## cubic Pb2HfZrO6 (Fm-3m), on the lattice of Pb2HfTiO6
DFT-r2SCAN results
electron effective mass: 0.27 mₑ

## gamma-Nb4N3 (I4/mmm)
PET-OMAD-S (machine-learned potential) results
volume: 11.7 Å3/atom

## Pb2ZrTiS6 (Amm2)
GW (G₀W₀@PBE) results
calculated band gap Eg: 1.34 eV

## orthorhombic HfSn3O8 (Amm2)
DFT-PBEsol results
volume: 11.3 Å3/atom